Relaxed structures from a DFT study of CH3O adsorbed on Rh(111) precovered with 3.0 PF3 per nm²

They can include metastable forms and reference structures, such as a clean host or a free molecule. Learned potentials proposed many of the starting structures, and made any amorphous part.

A slab (CF9H3OP3Rh64), relaxed in rev-vdW-DF2 with the first 32 atoms held:
81
Lattice="10.7803 0 0 -5.3901 9.336 0 0 0 22.5" pbc="T T F"
Rh 0 1.556 6
Rh 2.695 1.556 6
Rh 5.39 1.556 6
Rh 8.085 1.556 6
Rh -1.347 3.89 6
Rh 1.347 3.89 6
Rh 4.043 3.89 6
Rh 6.738 3.89 6
Rh -2.695 6.224 6
Rh 0 6.224 6
Rh 2.695 6.224 6
Rh 5.39 6.224 6
Rh -4.043 8.558 6
Rh -1.348 8.558 6
Rh 1.348 8.558 6
Rh 4.043 8.558 6
Rh 1.347 0.778 8.2
Rh 4.043 0.778 8.2
Rh 6.738 0.778 8.2
Rh 9.433 0.778 8.2
Rh 0 3.112 8.2
Rh 2.695 3.112 8.2
Rh 5.39 3.112 8.2
Rh 8.085 3.112 8.2
Rh -1.347 5.446 8.2
Rh 1.347 5.446 8.2
Rh 4.043 5.446 8.2
Rh 6.738 5.446 8.2
Rh -2.695 7.78 8.2
Rh 0 7.78 8.2
Rh 2.695 7.78 8.2
Rh 5.39 7.78 8.2
Rh 2.692 0.018 10.421
Rh 5.382 0.003 10.38
Rh 8.079 0.002 10.379
Rh 1.343 2.325 10.352
Rh 4.044 2.333 10.351
Rh 6.732 2.337 10.38
Rh 9.424 2.331 10.355
Rh 0.009 4.661 10.397
Rh 2.7 4.676 10.35
Rh 5.371 4.661 10.418
Rh 8.074 4.671 10.376
Rh -1.356 7.007 10.374
Rh 1.344 7.01 10.354
Rh 4.045 7.012 10.377
Rh 6.735 7.003 10.354
Rh 5.383 9.33 10.379
Rh 5.406 1.542 12.521
Rh -0.036 1.56 12.522
Rh 8.081 1.565 12.527
Rh -1.339 3.893 12.525
Rh -2.707 6.226 12.523
Rh 0.001 6.215 12.528
Rh 5.386 6.234 12.526
Rh 2.672 6.254 12.517
Rh -4.05 8.556 12.528
Rh 1.34 8.557 12.526
Rh 2.675 1.548 12.559
Rh 1.31 3.913 12.556
Rh 4.037 3.914 12.562
Rh 6.74 3.894 12.704
Rh -1.35 8.548 12.711
Rh 4.041 8.559 12.712
O 2.64 3.168 14.002
P 6.752 3.884 14.836
P -1.315 8.443 14.841
P 4.02 8.561 14.844
C 2.563 3.295 15.432
F 8.629 0.352 15.63
F 6.072 2.681 15.613
F 8.114 3.893 15.635
F 6.041 5.052 15.633
F -1.863 7.159 15.585
F 3.427 7.32 15.627
F 0.055 8.56 15.62
F 5.382 8.668 15.64
F 3.276 0.179 15.689
H 2.53 4.364 15.691
H 1.651 2.79 15.782
H 3.449 2.822 15.876

A slab (CF9H3OP3Rh64), relaxed in rev-vdW-DF2 with the first 32 atoms held:
81
Lattice="10.7803 0 0 -5.3901 9.336 0 0 0 22.5" pbc="T T F"
Rh 0 1.556 6
Rh 2.695 1.556 6
Rh 5.39 1.556 6
Rh 8.085 1.556 6
Rh -1.347 3.89 6
Rh 1.347 3.89 6
Rh 4.043 3.89 6
Rh 6.738 3.89 6
Rh -2.695 6.224 6
Rh 0 6.224 6
Rh 2.695 6.224 6
Rh 5.39 6.224 6
Rh -4.043 8.558 6
Rh -1.348 8.558 6
Rh 1.348 8.558 6
Rh 4.043 8.558 6
Rh 1.347 0.778 8.2
Rh 4.043 0.778 8.2
Rh 6.738 0.778 8.2
Rh 9.433 0.778 8.2
Rh 0 3.112 8.2
Rh 2.695 3.112 8.2
Rh 5.39 3.112 8.2
Rh 8.085 3.112 8.2
Rh -1.347 5.446 8.2
Rh 1.347 5.446 8.2
Rh 4.043 5.446 8.2
Rh 6.738 5.446 8.2
Rh -2.695 7.78 8.2
Rh 0 7.78 8.2
Rh 2.695 7.78 8.2
Rh 5.39 7.78 8.2
Rh 9.428 2.326 10.35
Rh -0.004 0.02 10.418
Rh 2.689 0.003 10.38
Rh 5.386 0.004 10.379
Rh 1.349 2.333 10.352
Rh 4.036 2.34 10.38
Rh 6.729 2.333 10.354
Rh -2.685 4.664 10.396
Rh 0.005 4.676 10.353
Rh 2.678 4.661 10.422
Rh 5.382 4.673 10.374
Rh -1.349 7.011 10.356
Rh 1.349 7.011 10.379
Rh 4.04 7.004 10.354
Rh 6.729 7.01 10.375
Rh 2.688 9.329 10.377
Rh 2.715 1.55 12.521
Rh 5.387 1.563 12.525
Rh 8.047 1.561 12.516
Rh 6.746 3.894 12.528
Rh -2.693 6.216 12.525
Rh 2.693 6.231 12.528
Rh 5.383 6.233 12.522
Rh -0.022 6.253 12.522
Rh -1.358 8.558 12.527
Rh 4.032 8.557 12.526
Rh -0.024 1.55 12.562
Rh -1.386 3.911 12.555
Rh 1.345 3.912 12.561
Rh 4.05 3.898 12.712
Rh -4.045 8.554 12.704
Rh 1.346 8.559 12.712
O -0.081 3.13 14.001
P 4.174 3.925 14.841
P -4.032 8.548 14.836
P 1.332 8.574 14.844
C -0.245 3.126 15.43
F 7.533 0.346 15.629
F 2.069 0.397 15.614
F 4.947 2.781 15.611
F 4.839 5.153 15.583
F 1.881 7.322 15.64
F -3.369 7.358 15.634
F 5.381 8.589 15.631
F -0.031 8.727 15.629
H -1.192 2.623 15.677
F 2.846 3.874 15.702
H -0.264 4.167 15.785
H 0.601 2.59 15.881

A slab (CF9H3OP3Rh64), relaxed in rev-vdW-DF2 with the first 32 atoms held:
81
Lattice="10.7803 0 0 -5.3901 9.336 0 0 0 22.5" pbc="T T F"
Rh 0 1.556 6
Rh 2.695 1.556 6
Rh 5.39 1.556 6
Rh 8.085 1.556 6
Rh -1.347 3.89 6
Rh 1.347 3.89 6
Rh 4.043 3.89 6
Rh 6.738 3.89 6
Rh -2.695 6.224 6
Rh 0 6.224 6
Rh 2.695 6.224 6
Rh 5.39 6.224 6
Rh -4.043 8.558 6
Rh -1.348 8.558 6
Rh 1.348 8.558 6
Rh 4.043 8.558 6
Rh 1.347 0.778 8.2
Rh 4.043 0.778 8.2
Rh 6.738 0.778 8.2
Rh 9.433 0.778 8.2
Rh 0 3.112 8.2
Rh 2.695 3.112 8.2
Rh 5.39 3.112 8.2
Rh 8.085 3.112 8.2
Rh -1.347 5.446 8.2
Rh 1.347 5.446 8.2
Rh 4.043 5.446 8.2
Rh 6.738 5.446 8.2
Rh -2.695 7.78 8.2
Rh 0 7.78 8.2
Rh 2.695 7.78 8.2
Rh 5.39 7.78 8.2
Rh 4.044 2.332 10.348
Rh 2.69 0.015 10.419
Rh 5.382 0.001 10.377
Rh 8.08 0.002 10.377
Rh 1.35 2.321 10.368
Rh 6.733 2.34 10.376
Rh 9.425 2.334 10.355
Rh -0.009 4.672 10.352
Rh 2.707 4.672 10.366
Rh 5.373 4.665 10.414
Rh 8.065 4.677 10.371
Rh -1.365 7.013 10.371
Rh 1.342 7.008 10.355
Rh 4.044 7.009 10.38
Rh 6.728 7.007 10.361
Rh 5.384 9.332 10.381
Rh 5.423 1.534 12.505
Rh -0.018 1.573 12.525
Rh 8.09 1.564 12.522
Rh -1.344 3.897 12.516
Rh 1.288 3.924 12.498
Rh -2.712 6.23 12.522
Rh -0.004 6.216 12.518
Rh 2.669 6.229 12.52
Rh 5.373 6.226 12.532
Rh 1.345 8.55 12.523
Rh -4.051 8.572 12.533
Rh 2.696 1.591 12.589
Rh 4.013 3.874 12.586
Rh 6.742 3.894 12.704
Rh -1.35 8.549 12.709
Rh 4.04 8.559 12.707
O 3.42 2.71 14.222
H 1.672 3.727 14.843
P 6.77 3.883 14.84
P -1.297 8.439 14.842
P 4.013 8.545 14.841
C 2.577 3.223 15.255
F 8.751 0.412 15.629
F 6.27 2.605 15.619
F 8.128 4.083 15.619
F 5.915 4.952 15.635
F -1.504 7.051 15.57
F 3.282 7.374 15.611
F 5.376 8.493 15.638
F 0.004 8.886 15.618
F -2.338 9.266 15.696
H 3.146 3.957 15.847
H 2.253 2.386 15.893

A slab (CF9H3OP3Rh64), relaxed in rev-vdW-DF2 with the first 32 atoms held:
81
Lattice="10.7803 0 0 -5.3901 9.336 0 0 0 22.5" pbc="T T F"
Rh 0 1.556 6
Rh 2.695 1.556 6
Rh 5.39 1.556 6
Rh 8.085 1.556 6
Rh -1.347 3.89 6
Rh 1.347 3.89 6
Rh 4.043 3.89 6
Rh 6.738 3.89 6
Rh -2.695 6.224 6
Rh 0 6.224 6
Rh 2.695 6.224 6
Rh 5.39 6.224 6
Rh -4.043 8.558 6
Rh -1.348 8.558 6
Rh 1.348 8.558 6
Rh 4.043 8.558 6
Rh 1.347 0.778 8.2
Rh 4.043 0.778 8.2
Rh 6.738 0.778 8.2
Rh 9.433 0.778 8.2
Rh 0 3.112 8.2
Rh 2.695 3.112 8.2
Rh 5.39 3.112 8.2
Rh 8.085 3.112 8.2
Rh -1.347 5.446 8.2
Rh 1.347 5.446 8.2
Rh 4.043 5.446 8.2
Rh 6.738 5.446 8.2
Rh -2.695 7.78 8.2
Rh 0 7.78 8.2
Rh 2.695 7.78 8.2
Rh 5.39 7.78 8.2
Rh -0.004 0.02 10.418
Rh 2.689 0.003 10.38
Rh 5.386 0.004 10.379
Rh 1.349 2.333 10.351
Rh 4.036 2.34 10.38
Rh 6.729 2.333 10.354
Rh 9.428 2.326 10.35
Rh -2.685 4.664 10.397
Rh 0.005 4.676 10.352
Rh 2.678 4.661 10.422
Rh 5.382 4.672 10.374
Rh -1.349 7.011 10.355
Rh 1.349 7.011 10.378
Rh 4.041 7.004 10.354
Rh 6.73 7.01 10.376
Rh 2.688 9.329 10.377
Rh 2.715 1.549 12.521
Rh 5.387 1.563 12.526
Rh 8.048 1.561 12.517
Rh 6.746 3.894 12.528
Rh -2.693 6.216 12.525
Rh 2.693 6.231 12.528
Rh 5.383 6.233 12.523
Rh -0.021 6.254 12.522
Rh -1.357 8.558 12.527
Rh 4.032 8.557 12.526
Rh -0.023 1.549 12.562
Rh -1.386 3.911 12.556
Rh 1.345 3.912 12.56
Rh 4.05 3.897 12.712
Rh -4.045 8.554 12.704
Rh 1.346 8.559 12.712
O -0.077 3.133 14.001
P 4.164 3.922 14.841
P -4.03 8.549 14.836
P 1.332 8.574 14.844
C -0.227 3.138 15.432
F 2.063 0.403 15.613
F 7.515 0.36 15.629
F 4.797 2.699 15.618
F 4.962 5.068 15.583
F 1.904 7.332 15.639
F -3.358 7.365 15.634
F 5.383 8.582 15.632
F -0.033 8.703 15.629
H -1.169 2.632 15.69
F 2.835 4.027 15.694
H -0.246 4.18 15.78
H 0.626 2.608 15.877

A slab (CF9H3OP3Rh64), relaxed in rev-vdW-DF2 with the first 32 atoms held:
81
Lattice="10.7803 0 0 -5.3901 9.336 0 0 0 22.5" pbc="T T F"
Rh 0 1.556 6
Rh 2.695 1.556 6
Rh 5.39 1.556 6
Rh 8.085 1.556 6
Rh -1.347 3.89 6
Rh 1.347 3.89 6
Rh 4.043 3.89 6
Rh 6.738 3.89 6
Rh -2.695 6.224 6
Rh 0 6.224 6
Rh 2.695 6.224 6
Rh 5.39 6.224 6
Rh -4.043 8.558 6
Rh -1.348 8.558 6
Rh 1.348 8.558 6
Rh 4.043 8.558 6
Rh 1.347 0.778 8.2
Rh 4.043 0.778 8.2
Rh 6.738 0.778 8.2
Rh 9.433 0.778 8.2
Rh 0 3.112 8.2
Rh 2.695 3.112 8.2
Rh 5.39 3.112 8.2
Rh 8.085 3.112 8.2
Rh -1.347 5.446 8.2
Rh 1.347 5.446 8.2
Rh 4.043 5.446 8.2
Rh 6.738 5.446 8.2
Rh -2.695 7.78 8.2
Rh 0 7.78 8.2
Rh 2.695 7.78 8.2
Rh 5.39 7.78 8.2
Rh 2.693 4.664 10.35
Rh 1.339 7.007 10.349
Rh 0.003 0.008 10.366
Rh 2.692 0.001 10.374
Rh 5.378 0.004 10.374
Rh 8.074 0.008 10.362
Rh -1.345 2.337 10.377
Rh 1.336 2.347 10.419
Rh 4.035 2.334 10.36
Rh 6.737 2.341 10.379
Rh -0.016 4.671 10.355
Rh 5.393 4.663 10.375
Rh 8.076 4.663 10.38
Rh -4.042 7.007 10.359
Rh -1.335 6.999 10.415
Rh 4.024 6.99 10.396
Rh 8.072 1.546 12.524
Rh 2.692 1.575 12.529
Rh 5.376 1.561 12.52
Rh -1.374 3.893 12.525
Rh 1.351 3.882 12.549
Rh 4.047 3.877 12.522
Rh -2.713 6.231 12.523
Rh 5.377 6.244 12.524
Rh -4.058 8.543 12.524
Rh 1.353 8.595 12.518
Rh 4.027 8.55 12.518
Rh -0.023 6.234 12.564
Rh 2.718 6.245 12.56
Rh -0.012 1.55 12.713
Rh 6.726 3.899 12.715
Rh -1.361 8.571 12.712
O 1.367 5.47 13.996
P -0.086 1.385 14.839
P 6.677 3.914 14.847
P -1.348 8.651 14.842
C 1.43 5.506 15.432
F 0.394 0.063 15.56
F 3.418 0.546 15.612
F 9.32 1.539 15.608
F 6.347 2.587 15.637
F 5.661 4.857 15.609
F 0.036 8.623 15.613
F 0.745 2.403 15.722
F 7.973 4.322 15.656
F -2.057 7.508 15.672
H 2.278 4.891 15.764
H 0.49 5.104 15.837
H 1.567 6.548 15.754
